According to MACE-MPA-0 (machine-learned potential), BaTiNi2Sb2 (#160) (uniaxial strain ε = -1% along [0001]) has a volume per atom of 22.9 Å³/atom. At the SevenNet-l3i5 (machine-learned potential) level, PdNiB (#31) shows a volume per atom of 11.4 Å³/atom.